When a (112̄0)-oriented KInSbH surface (space group R3m, no. 160) (t_film = 11.3 Å) is calculated with HISS, the electron affinity (EA) is 2.49 eV.
When RhNi₅In₃Sn₃ (space group Pmm2, no. 25) is calculated with HISS, the DOS within ~0.4 eV of E_F is 0.327 states/eV per atom.
We ran LDA on a (100)-oriented LaCu₂P₂ surface (space group I4/mmm, no. 139) (t_film = 11.6 Å) and found that its computed band gap is 0.00 eV.
We ran HSE on the (100) surface of Pb4S3Se (space group P21/m) (7.9 Å film) and found that its electron affinity (EA) is 3.12 eV.
We ran EAM (force field) on ordered Mo₀.₅W₀.₅Fe₂Pt₃ (space group I4/mmm, no. 139) and found that its K_0 is 205 GPa.
When V₄AuCuC₂ (space group P6̄m2, no. 187) is calculated with PET-OMAD-S (machine-learned potential), the lowest optical phonon frequency at Γ (imaginary shown as negative) is 66.30 1/cm.
We ran HSE on the (001) surface of Y3Fe4Ga4 (space group I-43m) (7.3 Å film) and found that its computed band gap is 0.00 eV.
We ran mBEEF on Ge₅Se₃S₃ (space group Cm, no. 8) (remark: doubtful: it includes the strain energy of another functional's geometry) and found that its ΔH_f is -0.08 eV atom⁻¹.